DFT results

Formula; Symmetry; Theory; Remark; Result
KFeRuO4; I-4; GGA-PBE; -; "largest atomic moment 2.89 μB; magnetisation 0.09 T; size of the spin polarisation at Fermi level 32 %"
Na₃NiFe₂O₆; C2/m; r2SCAN+U; the magnetic order is undecided; "largest atomic moment 3.97 μB; magnetisation 0.00 T; lead of parallel spins over the best other order -1 meV per magnetic atom"